{"compound": "orthorhombic Ni₂Se₃", "space_group": "Pbcn", "method": "r²SCAN+rVV10", "shear modulus [GPa]": 43, "tensile modulus [GPa]": 113}